| compound | symmetry | case | functional | remark | result |
|---|---|---|---|---|---|
| magnesium metavanadate | C2/m, No. 12 | - | PBE+U | - | calculated electronic band gap 2.7 eV |
| Pb5S4Se (010) surface | Immm, No. 71 | film 5.9 angstroms in thickness | LDA | doubtful: it includes the strain energy of another functional's geometry | surface energy σ 0.3 J/m² |